DFT results

Crystal & Symmetry & Method & Volume [Å³ per atom] \\
\hline
MgCdS2 & P3m1 & SCAN+rVV10 & 23.7 \\